Calculated properties

a mean-field microkinetic model on rev-vdW-DF2 (worse than guessing on published processes) run on thermal ALD of Mo on Mo(110) from MoOCl4, then SiH(CH3)3, doses: 10 Pa for 2 s then 100 Pa for 10 s, with 5 s purges (remark: this model missed its lab check; some by-products' volatility is assumed; saturation is unsure, as dense layers rebuild the surface; no growth of Mo, with solid SiO2 favoured; that may be false, as this functional puts deposition too far uphill) finished: net GPC (Mo, 400 °C) = 0.00 atoms/nm²